Calculated properties

[r2SCAN meta-GGA] Ti2Mn2Ir2ZnAl (P-4m2, No. 115), neutral V_Al defect, 32-atom cell, μi = μi(pure element) (remark: doubtful): E_f = 2.53 eV